According to RPBE, a ScIrSb(101) slab (space group Pnma) (slab: large) has a ΔE_C (RPBE) of 1.07 eV, a ΔE_O (RPBE) of -0.98 eV and a RPBE adsorption energy of C relative to that of O of 2.051 eV.

At the r2SCAN meta-GGA level, NaBiSe2 (space group R-3m) shows a computed VBM–CBM gap of 1.5 eV.